Mg/Hf co-substituted Al0.67Sc0.33N in the layered hexagonal phase, kept flat, with cation-site fractions of 8.33% and 8.33%, respectively, stress-free, Al24Sc16Hf4Mg4N48 SQS supercell, one configuration by HSE06 on r²SCAN+rVV10 geometries (remark: this method missed its lab check) -> theoretical band gap (counting any defect levels) 2.24 eV
θ-CuAl2/O/θ-CuAl2 stack ((110) leads, Al-terminated bottom lead, Al2-terminated top lead, 3.3 O atoms/nm²), written bottom/top, parallel close-packed rows by r²SCAN + Landauer transport (remark: this method missed its lab check on sharp joins of pure metals; an idealized interface) -> area-specific resistance 0.488 fΩ m², average reflection probability R 30.4 %, Landauer conductance divided by cross-sectional area 0.6230 ×10¹⁵ S/m²
normal-density amorphous SiO2 generated by bond switching, one Kr atom, one amorphous cell, at its Si7O7 ring bottleneck, nearest atom 2.27 Å from the center in the gas-free matrix, minimum penetrant–matrix distance Kr–O 2.65 Å by transition-state theory on r²SCAN+rVV10 (remark: this method missed its lab check on average over such films; the glass is a bond-switching model; uncertain by an order of magnitude or more; this model of silica is too open, and so too permeable) -> log10(P in mol/m/s/Pa) for the given cell, dilute-gas regime, 25 °C -37.9, log10(P in mol/m/s/Pa) for the given cell, dilute-gas regime, 200 °C -29.2, log10(P in mol/m/s/Pa) for the given cell, dilute-gas regime, 400 °C -24.8, log10(P in mol/m/s/Pa) for the given cell, dilute-gas regime, 900 °C -20.3
freestanding ZrO2 membrane with (011) faces and 8 cation layers, derived from the polar oIII polymorph (Pca2_1), polar axis ∥ c, biaxial strain ε = -3%, 1 × (OH⁻ on the +P face, H⁺ on the −P face) added per 36 Å² surface cell by r²SCAN+rVV10 (remark: not checked against measurements) -> ΔE_bulk of the parent crystal at the same strain vs. the strain-free m-phase (P21/c) 107.6 meV per cation